With GAM, we obtain for BaSrCdBr6 (Imm2) a calculated bandgap energy of 2.00 eV.